DFT results

* AlInMgO4 [P2/m]: r2SCAN+rVV10 energy relative to competing phases 27 meV per atom
* LiMg6O10ScZn2 [C2/m]: r2SCAN energy relative to competing phases 29 meV per atom
* CaGa2O4 [P21/m]: r2SCAN energy relative to competing phases 19 meV per atom
* F7GaPb2 [P-1]: r2SCAN energy relative to competing phases 12 meV per atom
* AlB4Cr3 [Pmmm]: r2SCAN energy relative to competing phases -4 meV per atom, electronic DOS g(EF) 0.20 per eV per atom
* CuGeI3 [P-3m1]: r2SCAN+rVV10 energy relative to competing phases 7 meV per atom
* N8Nb4Rb3Tl [P212121]: r2SCAN energy relative to competing phases 28 meV per atom
* InPoTh [I4/mmm]: r2SCAN energy relative to competing phases 12 meV per atom, electronic DOS g(EF) 0.57 per eV per atom
* SSeZr [C2/m]: r2SCAN+rVV10 energy relative to competing phases 68 meV per atom
* O5P2Pr4Zn2 [Cmce]: r2SCAN energy relative to competing phases 37 meV per atom
* Cs2KAlO3 [C2/m]: r2SCAN energy relative to competing phases 17 meV per atom
* Hf2P3S [P4/nmm]: r2SCAN+rVV10 energy relative to competing phases 65 meV per atom, electronic DOS g(EF) 0.23 per eV per atom